Calculated properties

| crystal | symmetry | case | functional | remark | result |
|---|---|---|---|---|---|
| Zr<sub>4</sub>Co<sub>7</sub>Ge<sub>6</sub> | Im-3m | biaxial ε<sub>∥</sub> = -1.6%, (001) plane | PBEsol | - | electronic DOS in a window of about ±0.4 eV centered on the Fermi energy 0.479 states/eV per atom; strain energy per atom 7.740 meV/atom; mean biaxial stress (tension positive) -5.757 GPa |
| TiMo<sub>3</sub>S<sub>8</sub> | P-6m2 | - | PW91 | - | electronic DOS in a window of about ±0.4 eV centered on the Fermi energy 0.127 states/eV per atom |
| Tl-2201 | Cmce | biaxial ε<sub>∥</sub> = -2.4%, (001) plane | PBE | - | electronic DOS in a window of about ±0.4 eV centered on the Fermi energy 0.142 states/eV per atom; strain energy per atom 9.130 meV/atom |
| ordered PtIn<sub>1.5</sub>Al<sub>0.5</sub> | Cmmm | biaxial ε<sub>∥</sub> = -3%, (001) plane | PBE | - | electronic DOS in a window of about ±0.4 eV centered on the Fermi energy 0.364 states/eV per atom |
| Pt<sub>9</sub>Al<sub>2</sub>Ge | P-3m1 | - | vdW-DF2 | - | electronic DOS in a window of about ±0.4 eV centered on the Fermi energy 0.486 states/eV per atom |
| YScV<sub>2</sub>Si<sub>4</sub>S<sub>4</sub> | I4mm | biaxial ε<sub>∥</sub> = +0.8%, (001) plane | r²SCAN | - | electronic DOS in a window of about ±0.4 eV centered on the Fermi energy 0.422 states/eV per atom; strain energy per atom 1.526 meV/atom; mean biaxial stress (tension positive) 1.915 GPa |
| Hf<sub>3</sub>V<sub>3</sub>Al<sub>6</sub>C<sub>10</sub> | P-3m1 | biaxial ε<sub>∥</sub> = -2.25%, (0001) plane | PBEsol | - | electronic DOS in a window of about ±0.4 eV centered on the Fermi energy 0.235 states/eV per atom; strain energy per atom 18.99 meV/atom; mean biaxial stress (tension positive) -12.62 GPa |
| NbReP | Pnma | - | LAK | - | electronic DOS in a window of about ±0.4 eV centered on the Fermi energy 0.608 states/eV per atom |
| Ti<sub>4</sub>Co<sub>7</sub>Ge<sub>6</sub> | Im-3m | uniaxially strained by +1% along [111] | PBEsol | doubtful | electronic DOS in a window of about ±0.4 eV centered on the Fermi energy 0.621 states/eV per atom |
| LuMo6S8 | R-3 | - | LDA | doubtful | electronic DOS in a window of about ±0.4 eV centered on the Fermi energy 0.272 states/eV per atom |
| ordered CaMg<sub>1.75</sub>Zn<sub>0.25</sub> | Amm2 | biaxial ε<sub>∥</sub> = +2%, (001) plane | LDA | - | electronic DOS in a window of about ±0.4 eV centered on the Fermi energy 0.664 states/eV per atom; mean biaxial stress (tension positive) 1.419 GPa |
| Y<sub>2</sub>Sc<sub>5</sub>N<sub>7</sub> | Immm | - | PBEsol | - | electronic DOS in a window of about ±0.4 eV centered on the Fermi energy 0.042 states/eV per atom |
| WTiMo2Te8 | P3m1 | - | rev-vdW-DF2 | - | electronic DOS in a window of about ±0.4 eV centered on the Fermi energy 0.298 states/eV per atom |
| Cs2K2NCl | Pm | on the lattice of Cs2Rb2NCl | PBEsol | - | electronic DOS in a window of about ±0.4 eV centered on the Fermi energy 0.288 states/eV per atom |
| Fe<sub>2</sub>Co<sub>3</sub>PtNi<sub>6</sub> | Pm | biaxial ε<sub>∥</sub> = +2%, (010) plane | r²SCAN | - | electronic DOS in a window of about ±0.4 eV centered on the Fermi energy 0.840 states/eV per atom; spin polarization near the Fermi level -64.52 %; largest atomic spin magnetic moment 3.054 μB |
| MnTi<sub>2</sub>O<sub>4</sub> | I-4m2 | lattice parameters set to MnCr<sub>2</sub>O<sub>4</sub> values | LDA | - | electronic DOS in a window of about ±0.4 eV centered on the Fermi energy 0.472 states/eV per atom; spin polarization near the Fermi level 4.59 %; largest atomic spin magnetic moment 3.509 μB |
| Co<sub>3</sub>Ni<sub>2</sub>Si<sub>10</sub> | C2/m | (001) plane strained biaxially by +2.4%, remaining dimensions unchanged | PBE | - | electronic DOS in a window of about ±0.4 eV centered on the Fermi energy 0.253 states/eV per atom; strain energy per atom 16.51 meV/atom; mean biaxial stress (tension positive) 8.005 GPa |
| IrNi<sub>3</sub>Si<sub>8</sub> | P4/mmm | - | PBE | - | electronic DOS in a window of about ±0.4 eV centered on the Fermi energy 0.219 states/eV per atom |
| Ag5Au3Sb4 | Pmm2 | - | LDA | - | electronic DOS in a window of about ±0.4 eV centered on the Fermi energy 0.346 states/eV per atom |
| Sr<sub>2</sub>CuTl<sub>2</sub>O<sub>6</sub> | Cmce | - | PBE+D3(BJ) | - | electronic DOS in a window of about ±0.4 eV centered on the Fermi energy 0.137 states/eV per atom |
| Ga<sub>2</sub>B<sub>4</sub>N<sub>5</sub>As | Cm | - | rVV10 | doubtful | electronic DOS in a window of about ±0.4 eV centered on the Fermi energy 0.115 states/eV per atom |
| NbWMo<sub>2</sub>S<sub>8</sub> | P3m1 | biaxial ε<sub>∥</sub> = +2%, (0001) plane | optB88-vdW | doubtful | electronic DOS in a window of about ±0.4 eV centered on the Fermi energy 0.194 states/eV per atom |
| pyrite-type SiP2 | Pa-3 | - | PBEsol | - | electronic DOS in a window of about ±0.4 eV centered on the Fermi energy 0.128 states/eV per atom |
| Al<sub>4</sub>HfTiC<sub>5</sub> | R3m | - | PBEsol | - | electronic DOS in a window of about ±0.4 eV centered on the Fermi energy 0.172 states/eV per atom |
| Ag<sub>2</sub>AuSn | P3m1 | at p = 8 GPa | LDA (VWN) | - | electronic DOS in a window of about ±0.4 eV centered on the Fermi energy 0.304 states/eV per atom |
| Cu2SSe | P3m1 | - | PBE | - | electronic DOS in a window of about ±0.4 eV centered on the Fermi energy 0.353 states/eV per atom |
| InSb | P63/mmc | - | r²SCAN | - | electronic DOS in a window of about ±0.4 eV centered on the Fermi energy 0.519 states/eV per atom; energy relative to wurtzite 218.1 meV/atom |
| Ta<sub>3</sub>W<sub>2</sub>Cr<sub>3</sub>N<sub>4</sub> | P4mm | biaxial ε<sub>∥</sub> = -1.2%, (001) plane | PBE | - | electronic DOS in a window of about ±0.4 eV centered on the Fermi energy 0.370 states/eV per atom; strain energy per atom 7.475 meV/atom; mean biaxial stress (tension positive) -8.970 GPa |
| Ta<sub>3</sub>Mo<sub>3</sub>Ga<sub>2</sub>C<sub>4</sub> | P3m1 | - | revTPSS | - | electronic DOS in a window of about ±0.4 eV centered on the Fermi energy 0.423 states/eV per atom |
| NbSiC<sub>2</sub> | P3m1 | - | PBEsol | doubtful: the average over energy may be far from the value at the Fermi level itself, and can even change the other way | electronic DOS in a window of about ±0.4 eV centered on the Fermi energy 0.325 states/eV per atom |
| Mn<sub>3</sub>IrN | P-4m2 | uniaxially strained by -2.4% along [100] | PBEsol | - | electronic DOS in a window of about ±0.4 eV centered on the Fermi energy 0.604 states/eV per atom; largest atomic spin magnetic moment 2.918 μB |
| Mo<sub>6</sub>PbS<sub>8</sub> | R-3 | - | GFN1-xTB (tight binding) | - | electronic DOS in a window of about ±0.4 eV centered on the Fermi energy 0.618 states/eV per atom |